Computed values

At the r²SCAN with semicore states level, a Zn atom (bonded to 4 O at 1.88 to 2.16 Å) in amorphous In-Ga-Zn oxide (In:Ga:Zn = 1:4:1) (defect-free, quenched sample 5) (remark: such values missed their lab check; a learned potential made the glass) shows a ⁶⁷Zn quadrupolar coupling constant C_Q of 29.8 MHz.
At the RPBE//rev-vdW-DF2 level, the reaction CHC(C)O* → CCO* + CH* on Al/Ru-terminated RuAl(110) shows a reaction barrier measured from the adsorbed reactant of 0.15 eV.
According to RPBE ΔSCF on r²SCAN+rVV10 geometries, a surface Ta atom (bonded to H and 10 Ta; level with the adsorbate-free surface's top heavy atom; one of 2 alike) beside the adsorbed product of the step OMe* → H2C=O* + H* (earlier: OMe is adsorbed alone) on clean Ta(110) surface (coverage 0.81 per nm²) (remark: the product may have lower forms) has a binding energy of the Ta 4f7/2 photoemission line (zero at the Fermi level, calibrated using one measured line) of 21.98 eV and a Ta 4f7/2 CLS relative to the substrate component of 0.42 eV.
According to HSE06-D3(BJ)//r²SCAN+rVV10, the reaction Ta-N-H* + Si2Cl6 → Ta-N-Si(SiCl3)Cl2* + HCl (next cycle's ligand exchange; following N-H* + TaCl5 → N-TaCl4* + HCl and then N-TaCl4* + NH3 → N-TaCl3(NH2)* + HCl and then N-TaCl3(NH2)* + NH3 → N-TaCl2(NH2)2* + HCl and then N-TaCl2(NH2)2* + NH3 → N-TaCl(NH2)3* + HCl and then N-TaCl(NH2)3* + NH3 → N-Ta(NH2)4* + HCl; the grafted Ta is bonded to one NH of the surface; SiCl3 = trichlorosilyl) on β-phase Si$_{3}$N$_{4}$(0001) at coverages of 6.0 NH$_{2}$ nm⁻² and 6.0 NH nm⁻² (1.50 nm² cell) (remark: r2SCAN+rVV10 missed its lab check on barriers; a higher saddle may lie on the way) has a forward barrier from the adsorbed state of 1.17 eV and an E$_{TS}$ relative to the separated reactants of -0.53 eV.
According to CCSD(T) with a fixed core hole on r²SCAN+rVV10 geometries, a C atom (bonded to 3 H and Si; one of 3 alike) of gaseous trimethylsilane (SiHMe3) (isolated molecule) has a C 1s CLS relative to C coordinated to 4 H in an isolated CH$_{4}$ molecule of -0.93 eV.
According to rev-vdW-DF2, the band of the Mo-S stretch of SH bonded to Mo (mixed with the Mo-Cl stretch of Cl bonded to Mo; one mode per cell) at the reacting site after the step O-MoCl4* + H2S → O-MoCl3(SH)* + HCl (earlier: MoCl5 binds at O-H and loses Cl as HCl) on hydroxylated (101) face of α-cristobalite SiO$_{2}$ with 4.9 OH nm⁻² present as single silanols (1.6 nm² cell) (remark: the product may have lower forms) has an average interatomic distance in the bonds that stretch of 2.288 angstrom.
At the r2SCAN level, a pair made of zinc incorporated on the gallium sublattice and sulfur incorporated on the arsenic sublattice (Zn$_\text{Ga}$–S$_\text{As}$) in zinc-blende gallium(III) arsenide (charge 0, atom: Zn with 3 As at 2.43 Å and 1 S at 2.50 Å, part of the defect) shows a ground-state partial charge on zinc from Bader analysis of 0.63 e.
At the optB88-vdW//rev-vdW-DF2 level, the reaction SiH2I2* → SiH2I* + I* on Si-terminated NbSi2(10-12) precovered with 16.9 Nb per nm² (1.53 nm² cell) (remark: the same calculation in rev-vdW-DF2 missed its lab check on clean surfaces' barriers; the layer has a lower arrangement that the search missed; the surface itself rearranges; the layer rearranges into a lower form than its reference; the layer is metastable; no saddle, as the path falls straight to the products; a reactant or product has no intact minimum; further bonds break past the saddle) shows an energy of the highest point on the proposed path relative to the gas-phase reactant of -1.32 eV.
At the rev-vdW-DF2 level, an ordered monolayer of the carboxylic acid C11H5F17O2 (R-COOH → RCOO* + H*, R = 1H,1H,2H,2H-perfluorodecyl, H* on a surface anion) on bare tetragonal SrTiO3(001), TiO2-ended (3.3 molecules per nm², 1 per cell) (remark: this kind of calculation missed its lab check) shows a film thickness from the topmost atom of the uncoated substrate to the topmost atom of the monolayer, ignoring hydrogen of 14.5 angstrom.
According to rev-vdW-DF2//r²SCAN+rVV10, the reaction O-H* + Si2Cl6 → O-Si(SiCl3)Cl2* + HCl (first ligand exchange; SiCl3 = trichlorosilyl) on GaN(0001), with OH on three in four of the top Ga atoms and H2O on the rest (1.05 nm² cell) (remark: r2SCAN+rVV10 missed its lab check on barriers; the polar slab has an unscreened field) has a transition state energy with respect to the isolated reactants of 0.17 eV and an overall barrier height, largest energy difference between any state and a later, higher one, counting desorption of 0.75 eV.
At the HSE06 on r²SCAN geometries level, a Zn atom (neighbours O at 1.96, 1.99 and 1.99 Å; H at 1.65 Å; nearest metal Zn at 2.81 Å; 1.65 Å from the defect) at an O vacancy holding two H (charge +2; as one H on metal and a hydroxyl; the missing O was bonded to 1 Ga and 3 Zn; nearest metals Zn at 1.9 Å, Zn at 2.0 Å, Zn at 2.3 Å, Ga at 3.1 Å and Zn at 3.4 Å) in a-In–Ga–Zn–O with cation ratio In:Ga:Zn = 2:1:3 (remark: such values missed their lab check; a learned potential made the glass; the sign means little, as η is near 1) shows a ⁶⁷Zn quadrupolar coupling constant C_Q of -10.0 MHz and an EFG asymmetry parameter η of 0.95.
According to ωB97M-V/C-PCM//B3LYP-D4, the aqueous Ge(OH)F$_{2}$-OSiH$_{3}$ + HF reaction (Ge–O cleavage, SiGe oxide cluster model) (3 further explicit waters, etchant at 1 mol/L, an alternative to the lowest path found, associative path) (remark: this method missed its lab check) has a ΔG‡ at 25 °C (maximum rise in G from the reactants or any prior minimum) of 52.9 kJ/mol.
At the ωB97M-V//ωB97X-D3(BJ) level, the gas-phase dissociation Pt(OH)(acac)⁻ → Pt(OH)⁻ + acac (acac: acetylacetonato) (remark: not checked against measurements) shows a dissociation energy at 0 K of 3.33 eV.
According to B3LYP-D4/C-PCM, the first intermediate in the aqueous cleavage of the Si-H bond of SiH2(GeH3)-H (a cluster model of SiGe) by OH⁻ with N(CH3)4⁺ (3 further explicit waters, etchant at 1 mol/L, its parts already together, associative path; at this point: adduct) has a d(Si–H) for the bond to the leaving group of 1.482 angstrom, a Si–O bond distance (new bond) of 1.767 angstrom and a bond angle between the newly attached and departing groups of 100 deg.
At the RPBE on rescaled r²SCAN geometries level, a suspended (100)-oriented film, 0.84 nm in thickness, of ScAl intermetallic [Pm$\bar{3}$m] (5 atomic layers, both faces Al-terminated, 300 K, current along [010]) (remark: not checked against measurements) shows a Sharvin conductance per width G$_{Sh}$/W at a Fermi-level offset of -0.2 eV of 5.32 G₀/nm, a Sharvin conductance per width G$_{Sh}$/W at a Fermi-level offset of -0.1 eV of 5.34 G₀/nm, a Sharvin conductance per width G$_{Sh}$/W at a Fermi-level offset of +0.1 eV of 4.39 G₀/nm and a Sharvin conductance per width G$_{Sh}$/W at a Fermi-level offset of +0.2 eV of 3.75 G₀/nm.
According to TASK on r²SCAN geometries, 4H-SiC:V (P63mc, 1.56% of Si sites, [V] = 7.6×10²⁰ cm⁻³) (periodic array of neutral dopants, site beside 4 C (quasi-cubic), at the undoped r2SCAN lattice, site symmetry m, no spin-orbit coupling) (remark: not checked against measurements; another form is close in energy, and other methods may prefer it) has a calculated second-lowest majority-spin in-gap impurity band, mean energy above the VBM of 1.91 eV, a calculated bottom of the second-lowest in-gap impurity band in the majority-spin channel, referenced to the valence band maximum of 1.88 eV, a calculated upper edge of the second-lowest majority-spin in-gap impurity band relative to the VBM of 1.94 eV, a filling of the second-lowest spin-majority impurity band within the gap of 0.0 %, a V weight of the second-lowest majority-spin in-gap impurity band of 85 % and a site-projected weight on the neighbors of V (second in-gap impurity band from the bottom, majority spin) of 3 %.
According to collision-limit rate theory on ωB97M-V//ωB97X-D3(BJ), the protonolysis reaction Al(NH$_{2}$)$_{2}$F(g) + NH$_{3}$(g) → Al(NH$_{2}$)$_{3}$(g) + HF(g) (remark: this method missed its lab check on rates; no saddle was found, and the real rate may be far lower) has a log₁₀ of an upper limit to the reaction efficiency per collision at 100 °C in the high-pressure limit of -14.7, a log₁₀ of an upper limit to the reaction efficiency per collision at 200 °C in the high-pressure limit of -11.6, a log₁₀ of an upper limit to the reaction efficiency per collision at 300 °C in the high-pressure limit of -9.6 and a log₁₀ of an upper limit to the reaction efficiency per collision at 400 °C in the high-pressure limit of -8.2.
According to TASK on r²SCAN+rVV10 geometries, 2H-phase MoS$_{2}$ (P63/mmc) with 4.17% Fe-for-Mo substitution (dopant concentration 7.7×10²⁰ cm⁻³) (bulk layered crystal, periodic array of neutral dopants, at the undoped r2SCAN+rVV10 lattice, site symmetry mm2, no spin-orbit coupling) (remark: not checked against measurements; another form is close in energy, and other methods may prefer it) has a total moment μ$_{tot}$ per dopant of 2 μ_B, a magnetisation projected onto the Fe atom of 2.07 μ_B and a spin moment on the atoms adjacent to Fe of -0.27 μ_B.
At the HSE06 level, a pair made of boron incorporated on the silicon sublattice and boron incorporated on the silicon sublattice (B$_\text{Si}$–B$_\text{Si}$) in disilicon dinitride oxide [Cmc2$_{1}$] (charge -1, spin 1/2, about C1 symmetry, nucleus: N with 1 B at 1.59 Å and 2 Si at 1.71 to 1.73 Å, 2.64 Å from the atom with the most spin) shows a ¹⁴N isotropic hyperfine coupling constant of 6.15 MHz, a nitrogen-14 anisotropic hyperfine parameter (A∥ − a)/2 of 1.80 MHz, a ¹⁴N nuclear quadrupole coupling constant of -2.56 MHz, an EFG asymmetry parameter η of 0.36, a Voronoi spin population of the atom of 0.032 electrons and an integrated s spin density inside the atomic PAW sphere of 0.003 electrons.
At the PBEsol at r²SCAN's lattice level, a pair made of an oxygen self-interstitial and an oxygen self-interstitial (O$_\text{i}$–O$_\text{i}$) in ferroelectric orthorhombic hafnia (charge +2, at a 3-fold site of O, C1 symmetry, local vibrational mode: the highest of 3, mainly a stretch of O-O) (remark: its lab check passed, but had no case like this) shows a harmonic wavenumber of 938 cm^-1.
At the CCSD(T)//ωB97X-D3(BJ) level, the gas-phase dissociative electron attachment e⁻ + RhCp(NH3) → RhCp⁻ + NH3 (remark: not checked against measurements) shows a thermochemical threshold at 0 K of 0.40 eV.
According to PBE0-D3(BJ)/SMD//B3LYP-D4, the aqueous cleavage of the Si-O bond of Si(OH)3-OC(O)CH3 (a cluster model of deposited SiO2) by OH⁻ (3 further explicit waters, etchant at 1 mol/L, associative path) (remark: this method missed its lab check) has a ΔG‡ at 25 °C (maximum rise in G from the reactants or any prior minimum) of 54.8 kJ/mol and a log10 of the Eyring rate constant per bond (s⁻¹) at 25 °C and 1 M etchant of 3.2.
At the optB88-vdW//rev-vdW-DF2 level, the reaction Ir(EtCp)(cod)* → Ir(cod)* + (EtCp)* on Ir(100) (cod: 1,5-cyclooctadiene) (remark: the same calculation in rev-vdW-DF2 missed its lab check; DFT didn't follow the whole path) shows a reaction barrier measured from the adsorbed reactant of 0.20 eV and an apparent activation energy relative to the gas-phase reactant of -1.63 eV.
At the r²SCAN+rVV10 level, the reaction OH* + H2S → SH* + H2O (surface group's replacement) on hydroxylated (110) face of rutile SnO$_{2}$ with 4.7 terminal OH and 4.7 bridging OH per nm² (1.29 nm² cell) (remark: not checked against measurements; sensitive to the slab's thickness) shows an E$_{ads}$ of the unreacted molecule (negative = bound) of -0.37 eV, a net reaction energy including product desorption, from separated reactants to separated products of -0.13 eV, a product-complex energy relative to the separated reactants (products adsorbed, not yet desorbed) of -0.47 eV and a product desorption energy of 0.34 eV.
At the HSE06-D3(BJ)//r²SCAN+rVV10 level, the etch step Br2(g) → Br (on a further Ge) + Br (on the site's own Ge), with the surface's Ge-Ge and Ge-Ge (the named bond) parted (the first reaction of Br2 near the Ge-Ge back bond of (*Ge)2GeF2; once the site has reacted with 1 F2) on Ge(111) whose top-layer Ge atoms each carry one F (1.25 nm² cell) (remark: r2SCAN+rVV10 missed its lab check on barriers; an adsorbed atom starts beneath the surface; another bond may react more easily) shows an activation energy E$_{a}$, referenced to the adsorbed state of 1.20 eV, a TS energy relative to separated reactants of 0.91 eV, a barrier height for the reverse reaction of 1.52 eV and an effective barrier, defined as the largest rise from any state to a later state of 1.20 eV.
At the r²SCAN+rVV10//rev-vdW-DF2 level, the reaction TiCpCl3* → TiCl3* + (Cp)* on Si-terminated C54-TiSi2(111) precovered with 7.3 CH3 per nm² (1.36 nm² cell) (remark: the same calculation in rev-vdW-DF2 missed its lab check on clean surfaces' barriers; the surface itself rearranges; the layer rearranges into a lower form than its reference; counts from the reactant's rearranged layer; the top may be too high, as its layer is in a higher form than the reactant's; may include a further rebuilding of the surface; only an estimate, as no saddle converged) shows a reaction barrier measured from the adsorbed reactant of 3.24 eV.
At the harmonic transition-state theory on RPBE//rev-vdW-DF2 level, the reaction Rh(EtCp)(CO)2* → Rh(CO)2* + (EtCp)* on Rh(111) (remark: a ligand is bound by another atom than usual; it probably has a faster way to split; DFT didn't follow the whole path) shows a log10 of the reverse reaction rate per site in s⁻¹ at unit coverages and 300 °C of 5.8.
According to DD-PBE0 on HSE06 geometries, La on Zr's site next to a vacancy of O in monoclinic ZrO2 [P21/c] (charge +2, spin 1/2, on the O site with 3 Zr at a mean 2.09 Å, about C1 symmetry, nucleus: O with 2 Zr at 1.98 to 2.19 Å and 1 La at 2.40 Å, 2.43 Å from the atom with the most spin) has an isotropic part of the ¹⁷O hyperfine tensor of -31.2 MHz, an electron–nuclear dipolar coupling constant T for ¹⁷O (A∥ = A$_{iso}$ + 2T) of -33.3 MHz, a quadrupolar coupling constant χ of oxygen-17 of -3.47 MHz and a Voronoi spin population of the atom of 0.204 electrons.
According to rev-vdW-DF2, BH$_{3}$* decomposition to BH$_{2}$* and H* on the (10$\bar{1}$5) face of ruthenium carrying 1.8 acetylacetonate groups per square nanometer (1.69 nm² cell, acac: acetylacetonate) (remark: the barrier may be too high, as the path starts above the reactants' lowest state) has a breaking B-H bond distance at the TS of 1.90 angstrom, a magnitude of the TS imaginary frequency with the slab atoms held fixed of 255 cm^-1, a net charge on the adsorbate at the saddle point (Bader partitioning) of -0.38 e and a ZPE(TS) − ZPE(reactant state) of -0.10 eV.
At the rev-vdW-DF2//r²SCAN+rVV10 level, PH$_{3}$ on fluorinated α-Al$_{2}$O$_{3}$(0001) with 5.1 nm⁻² terminal F and 5.1 nm⁻² bridging F (coverage 0.73 per nm², intact) (remark: not checked against measurements) shows an E$_{ads}$ (negative for stable adsorption) of -0.63 eV.
At the ωB97M-V//ωB97X-D3(BJ) level, the gas-phase ligand exchange SiF$_{4}$ + Si(CH$_{3}$)$_{3}$(N(CH$_{3}$)$_{2}$) → SiF$_{3}$N(CH$_{3}$)$_{2}$ + SiF(CH$_{3}$)$_{3}$ (remark: not checked against measurements) shows a singlet TS enthalpy relative to isolated reactants (T = 298 K) of 52.0 kJ/mol.
At the LAK on r²SCAN geometries level, a Ga atom (bonded to 4 O; 3.32 Å from the defect) at interstitial H (charge -1; as H on metal; nearest metals Ga at 1.8 Å, In at 1.9 Å, Ga at 3.1 Å, Ga at 3.3 Å and Ga at 3.3 Å) in a-In–Ga–Zn–O with cation ratio In:Ga:Zn = 1:3:2 (remark: such values missed their lab check; a learned potential made the glass; usually not the lowest form at this charge; includes a lasting rearrangement of the glass) shows a quadrupole interaction constant C_Q of the ⁷¹Ga nucleus of -9.2 MHz.